First-principles data

compound; symmetry; functional; result
cubic LiBC4N4; P-43m, No. 215; DFT (r2SCAN); calculated minimum direct band gap 6.57 eV
tetragonal GaCuSi2P4; I-42m, No. 121; HSE06+D3; atomic volume 17.8 Å³/atom
Cs2CdMn2S4; P42/nnm; r²SCAN+rVV10; "largest altermagnetic splitting between spin-up and spin-down bands 0.27 eV; average altermagnetic (AM) splitting of opposite-spin bands 0.047 eV; E(lowest non-altermagnetic order) − E(lowest altermagnetic order) 0.2 meV per magnetic atom"
vacancy-ordered double perovskite PdCs2Br6; -; an optimally tuned hybrid (PBE-based); "tuned SR EXX fraction 37.0 %; position variance ⟨r²⟩ − ⟨r⟩² of the tuning Wannier function 3.42 Å²"
W3Si4N9; P3m1; DFT (PBE); magnetic moment per atom 0.00 μB per atom
cubic Pb3Li; Pm-3m, No. 221; DFT (r2SCAN); "Fermi-level density of states normalized to its average on the fuller side 1.32; average density of states on the fuller side 0.44 per eV per atom"
orthorhombic FeThNaH5; Imm2, No. 44; DFT (r2SCAN); magnetic moment per atom 0.00 μB per atom
orthorhombic Ag2BaP4; Fddd, No. 70; DFT (r2SCAN); "mass per unit volume 4.72 g/cc; energy above the lowest-energy combination of other phases 154 meV per atom; E_coh 3.39 eV per atom; DOS(EF) 0.03 per eV per atom"